First-principles data

VMn2Ge (110) (space group Fm-3m) by DFT-r2SCAN → work function 4.4 eV
Sr2Mn2O5 (space group Pbam) by r²SCAN+U → net magnetic moment 0.0 μB per atom
CuSr2SeO6 (space group C2/m) by DFT-HSE06 → calculated band gap 2.4 eV
TiFeNi6 (space group P4/mmm) by DFT-r2SCAN → formation energy -0.3 eV per atom
Zr4ZnO2 (space group Cmcm), (010) surface by DFT-r2SCAN → work function 3.4 eV
FeNi7 (space group P4/mmm) by DFT-r2SCAN → largest atomic moment 3.12 μB, magnetisation 1.09 T, size of the spin polarisation at Fermi level 72 %, lead of parallel spins over the best other order 34 meV per magnetic atom
Mg3Te2Se (space group Cc) by diffusion Monte Carlo on cohesion (with LDA's fixed nodes) → cohesive energy by diffusion Monte Carlo 3.27 eV per atom
Co2SiO4 (space group Imma), (001) surface by DFT-r2SCAN (remark: may be polar) → surface energy 1.5 J/m²
AuPO4 (space group C2/c) by DFT-r2SCAN → density 5.70 g/cm³, energy above competing phases -123 meV/atom, cohesive energy 4.46 eV/atom
Cu2RbS3 (111) (space group C2/m) by DFT-r2SCAN (remark: may be polar) → surface energy 0.1 J/m²
CoFe3 (114) (space group P4/mmm) by DFT-r2SCAN → surface energy 2.8 J/m²
Cr2BaAs2 (103) (space group I4/mmm) by DFT-r2SCAN → work function 3.5 eV
CuNa2P2O7 (space group C2/c) by r²SCAN+U → gain of a spin spiral over the lowest collinear order 0.0 meV per magnetic atom, angle from collinear of the spiral's nearest spins that turn 0.00 °, twist of the spin spiral 0 ° per nm
Pt4Mn (space group I4/m) by DFT-r2SCAN → density 18.35 g/cm³, energy above competing phases 68 meV/atom, cohesive energy 5.54 eV/atom, states at Fermi level 1.09 per eV per atom
GaNiTa4 (space group P4/nbm) by DFT-r2SCAN → density 14.60 g/cm³, energy above competing phases 14 meV/atom, cohesive energy 6.82 eV/atom, states at Fermi level 0.67 per eV per atom
SnPr2Si2Se8 (space group Cc) by GW (G0W0 from HSE06) (remark: 4f levels left out) → calculated band gap 2.9 eV
PtNbGe (space group Pnma) by DFT-r2SCAN → net magnetic moment 0.0 μB per atom
ZnSrGe2 (space group Cmcm) by DFT-r2SCAN → net magnetic moment 0.0 μB per atom
orthorhombic TiYO3 by DFT-r2SCAN → shear modulus 84 GPa, Young's modulus 219 GPa
bixbyite Sc2O3 by G0W0 from r²SCAN → calculated least direct gap by G0W0 with spin-orbit coupling 6.48 eV, calculated excess of the least direct gap over the band gap by G0W0 with spin-orbit coupling 0.00 eV
rock-salt MgSe by DFT-HSE06 → calculated least direct gap 3.59 eV, calculated band gap with spin-orbit coupling 2.52 eV [experimental value: MgSe (zinc blende, F-43m): band gap = 4.05 eV (300 K); MgSe (zincblende, F-43m): band gap = 4.0 eV]
D03 Fe3Ga (space group Fm-3m) by DFT-PBEsol → shear modulus 74 GPa, Young's modulus 198 GPa
Ga3Ru4Mo (space group Im-3m) by DFT-r2SCAN → formation energy -0.3 eV per atom
SnLaBa (001) (space group I4/mmm) by DFT-r2SCAN → work function 2.0 eV